Simulation summary

When ordered Ta0.25Nb0.75Co2 in R3m is calculated with PBE+rVV10L, the density of states N(E) averaged over approximately E_F ± 0.4 eV is 1.487 states/eV per atom.
When undoped Sb2S3 (antimonite, Pnma) is measured, the band gap is 1.7 eV. We ran r2SCAN+D3(BJ) on As substituting for S (3-fold site) in Sb2S3 in C2/m (1 in 18) and found that its calculated largest energy gap near the Fermi level is 1.217 eV and its calculated E_gap (HOMO-LUMO) is 0.000 eV.